{"compound": "TaNb3As2P2", "space_group": "Cm", "method": "HSE06 hybrid DFT", "remark": "doubtful: it includes the strain energy of another functional's geometry", "energy of mixing from Nb2AsP and Ta2AsP in the Cm structure [meV/atom]": -1.130}